DFT results

Formula & Symmetry & Case & Theory & Remark & Result \\
\hline
FeAuSe2 & Pna21 & - & r²SCAN & - & bulk modulus 29 GPa \\
alpha-zirconium & - & spin-unpolarized & r²SCAN & - & formation energy 0.01 eV/atom \\
ThOs2SiC & Cmcm & - & SCAN & - & volume 15.7 Å³/atom \\
Li$_{2}$H$_{4}$TeO$_{6}$ & C2/m & - & r²SCAN+D4 & - & volume 8.3 Å³/atom \\
Lu$_{6}$ThZr$_{20}$C$_{26}$ & Fm-3m & - & r²SCAN & - & shear modulus 135 GPa; Young's modulus 328 GPa \\
TiAuHg$_{2}$ & P4/nmm & - & r²SCAN & - & formation energy -0.14 eV/atom \\
Zr$_{3}$Ir$_{3}$SiP$_{2}$ & Pnma & - & r²SCAN & - & shear modulus 115 GPa; Young's modulus 295 GPa \\
trinickel boride (Ni$_{3}$B) & Pnma & (121) face, spin-unpolarized & r²SCAN & - & surface energy 2.62 J/m2 \\
L10 iron palladium & - & point defect H$_\text{i}$ & r²SCAN & - & binding energy of one added H atom -0.22 eV; volume that one added H atom takes up 1.7 Å³; change of the cell's net moment with one H atom added -0.30 μB; net moment lost on adding one H atom 0.30 μB \\
K$_{3}$Ba$_{70}$(BO$_{3}$)$_{24}$P$_{23}$ & C2/m & - & HSE06 & - & calculated band gap 1.54 eV \\
MgWSiO$_{6}$ & P312 & - & r²SCAN & - & calculated band gap 2.85 eV \\
Zr$_{2}$Cu$_{2}$As$_{3}$ & R-3m & - & r²SCAN & - & magnetic moment 0.00 μB/atom \\
LiZr$_{2}$Nb$_{2}$Ge$_{2}$O & P4/nmm & - & PBEsol & - & density 6.70 g/cm³; energy above competing phases 105 meV/atom; states at Fermi level 0.43 per eV per atom \\
Sn$_{12}$Ta$_{5}$Se$_{22}$ & P1 & - & r²SCAN+rVV10 & - & density 6.97 g/cm³; energy above competing phases 13 meV/atom; cohesive energy 4.30 eV/atom; states at Fermi level 0.26 per eV per atom \\
SrCaSi & Pnma & - & QSGW & - & calculated band gap 1.06 eV \\
SrIn2P2 & P63/mmc & - & r²SCAN+rVV10 & - & density 4.83 g/cm³; energy above competing phases -72 meV/atom; cohesive energy 3.65 eV/atom \\
BaSi$_{7}$N$_{10}$ & P1 & - & r²SCAN & - & calculated least direct gap 3.37 eV \\
Pb$_{2}$Hf$_{4}$O$_{11}$ & P-1 & - & HSE06 & - & calculated least direct gap 2.35 eV \\
Cd$_{4}$Ta$_{3}$SbO$_{14}$ & R-3m & - & r²SCAN & - & formation energy -2.27 eV/atom \\
V2W8Mo2O35 & P1 & - & r²SCAN+rVV10 & - & formation energy -2.29 eV/atom \\
Ba$_{2}$BiO$_{2}$(PO$_{4}$) & Cmc2$_{1}$ & (010) face & r²SCAN & - & surface energy 0.51 J/m2 \\
(010)-oriented La$_{3}$InTe$_{2}$ surface & Cmcm & - & r²SCAN+rVV10 & - & surface energy 0.57 J/m2 \\
AlTi2Nb26S48 & P-31m & - & r²SCAN & the magnetic order is undecided & magnetic moment 0.02 μB/atom \\
Ba$_{3}$Th$_{2}$Ge$_{3}$ & P6$_{3}$/mcm & - & r²SCAN+rVV10 & the magnetic order is undecided & magnetic moment 0.16 μB/atom \\
Na$_{3}$AlTe$_{3}$ & Cmc2$_{1}$ & - & r²SCAN+rVV10 & - & formation energy -0.92 eV/atom \\
Sr4GeSi3O8(OH)8 & P1 & - & r²SCAN & - & volume 11.1 Å³/atom \\
Nb$_{3}$F$_{7}$ & I4/mmm & - & r²SCAN+rVV10 & - & shear modulus 24 GPa; Young's modulus 59 GPa \\
Ni$_{3}$MnO$_{4}$ & I4/mmm & gap: HSE06, wavelength: 589, thickness: 500 & r²SCAN+U with independent particles and HSE06's gap & - & absorption coefficient at 589 nm 0.00 per μm; limiting solar efficiency of a film 500 nm thick 1.5 %; electronic permittivity by independent particles 4.76; Abbe number 20.9 \\
(001)-oriented K$_{2}$CdZnP$_{2}$ surface & Pmmn & - & r²SCAN & - & surface energy 0.57 J/m2 \\
ordered Ga$_{0.5}$Al$_{1.5}$O$_{3}$ & Pna2$_{1}$ & - & r²SCAN & - & bulk modulus 219 GPa \\
NaBiTiO4 & Pca21 & (010) surface & HSE06, as a correction to r²SCAN+rVV10 & - & ionisation energy by HSE06 5.54 eV; electron affinity by HSE06 1.67 eV \\
K$_{4}$Sn$_{3}$GeO$_{6}$ & R3 & - & r²SCAN+rVV10 & - & shear modulus 21 GPa; Young's modulus 51 GPa \\